{"compound": "Be1 Cu2 Pb1 Te4", "space_group": "Ama2, No. 40", "method": "SevenNet-0 (machine-learned potential)", "polycrystalline shear wave velocity [km s⁻¹]": 1.268, "Debye temperature (elastic) [K]": 139.3}
{"compound": "Cr3 Pt5", "space_group": "P4/mmm, No. 123", "system": "at the lattice parameters of V3Pt5", "method": "r²SCAN", "polycrystalline shear wave velocity [km s⁻¹]": 2.419, "Debye temperature (elastic) [K]": 331.9}